First-principles data

rev-vdW-DF2 gives SiMe3(OMe) adsorbed on bare θ-TaN(0001), ending in Ta (1.12 intact molecules per nm²) (remark: the surface is metastable, as it has a lower form; at best metastable, as a reacted form is lower in r2SCAN+rVV10) a shortest O(adsorbate)-Ta(surface) bond length of 2.29 Å.
r²SCAN+rVV10 predicts that iPrOH adsorbed on bare Ta(110) (0.81 intact molecules per nm²) (remark: at best metastable, as a reacted form is lower in r2SCAN+rVV10) has a shortest O(adsorbate)-Ta(surface) bond length of 2.36 Å, a largest change in C-O bond length on adsorption of 0.073 Å, a largest change in O-H bond length on adsorption of 0.017 Å and a maximum change in C–C bond length upon adsorption of -0.014 Å.